DFT results

## NaLuO2 [P6_3/mmc], +1% uniaxial strain along [1-100]
HSE06+BSE results
BSE refractive index at 589 nm: 1.994

## zinc-blende boron phosphide, +2% uniaxial strain along [110], other dimensions held
HSE06+BSE results
BSE refractive index at 589 nm: 3.223
observed: unstrained BP (zincblende, F-43m): refractive index = 3.1 (300 K)